Calculated properties

compound  space group  system  theory  remark  result  lab value
WNiRu3  No. 8  -  r²SCAN  -  density of states within about 0.2 eV of the Fermi level 0.795 states/eV per atom  -
W3TaB4  No. 38  +1% biaxial strain parallel to (100)  r²SCAN  -  volume 10.7 Å³/atom  -
CrPt3  No. 194  UUDD spin arrangement  OFR2  -  largest spin moment on one atom 2.926 μB; energy relative to the parallel start -34.88 meV per Cr atom  CrPt3 (Pm-3m): ordered moment = 2.22 μB (for Cr, 300 K, ordered alloy)
Ca4ZnO5  No. 79  -  LDA  -  electron effective mass 0.39 m_e  -
TiFe4In  F-43m  +1.6% biaxial strain in the (111) plane  OFR2  doubtful  calculated band gap 0.00 eV  -
BaCa3Mg4Bi4H4  No. 107  -  PET-OMAD-S (machine-learned potential)  -  lowest optical phonon at the zone centre (negative if imaginary) 46.75 cm⁻¹  -
HfTiSiGe  No. 11  +2.4% biaxial strain parallel to (001)  PBEsol  -  volume 16.6 Å³/atom  -
Sr2Zn4Ga3Sn  P-4m2  -  PET-MAD-S 1.6 (machine-learned potential)  -  bulk modulus 54 GPa  -
TaNb4MoC3  No. 8  -  HSE06  doubtful: it includes the strain energy of another functional's geometry  formation energy -0.60 eV/atom  -
Na3MoO4  No. 121  -  PBEsol  -  volume 15.0 Å³/atom  -
AsOF  No. 14  -  LDA  -  calculated smallest direct gap 3.704 eV  -
lead metastannate (PbSnO3)  No. 12  at 6 gigapascals  PET-OMAD-S (machine-learned potential)  -  enthalpy relative to the Fd-3m structure -79.29 meV/atom  -
Ag2Cu3CoSn2  No. 6  -  r²SCAN-L  -  calculated band gap 0.00 eV  -
TaNbCo3Al3  No. 99  +2% biaxial strain parallel to (001)  PBEsol  -  density of states within about 0.2 eV of the Fermi level 0.835 states/eV per atom; energy relative to the unstrained cell 6.023 meV/atom; mean in-plane stress, positive in tension 3.805 GPa  -
Fe2Rh5Pt  No. 139  +1.5% biaxial strain parallel to (001)  PET-OMat-S (machine-learned potential)  -  energy relative to the unstrained cell 4.784 meV/atom; mean in-plane stress, positive in tension 3.695 GPa  -
In2Al3P5  No. 160  -  SevenNet-l3i5+D3(BJ) (machine-learned potential)  -  volume 22.1 Å³/atom  -